DFT-r2SCAN run on amorphous InGaZnO4 of low density (5.24 g/cm³), O atom (bonded to 1 In, 1 Ga and 1 Zn; 3.55 Å from the defect) at interstitial H (charge -1; as a hydroxyl; nearest metals Zn at 2.4 Å, In at 2.6 Å, In at 3.0 Å, Ga at 3.2 Å and Ga at 3.2 Å) (remark: not checked against measurements; a learned potential made the glass; metals trap two of the electrons, and in HSE06 such forms are almost never as stable as charge +1; includes a lasting rearrangement of the glass; without the cell's charged background, about 0.2 eV higher per unit of positive charge; with the core hole its sign may differ) finished: initial-state ΔBE(O 1s) vs. the O mean in the defect-free film = 0.10 eV, initial-state O 1s core-level binding energy shift relative to the same atom in the defect-free structure = 0.04 eV